formula & system & functional & remark & Bader charge of the S atom (in the top atomic layer (a site that bears an adatom)) [e] & Bader charge of the S atom (in the top atomic layer (a threefold site)) [e] & Bader charge of the S atom (in the third atomic layer) [e] & Bader charge of the S atom (in the fifth atomic layer) [e] \\
\hline
clean GaN(000-1)-2×2 with Ga adatoms & neutral S atom on N's site, 1.05 nm² cell & r²SCAN+rVV10 & the polar slab has an unscreened field; the reference has a trapped carrier, so it depends on that one's depth & -1.01 & -0.95 & -1.05 & -1.06 \\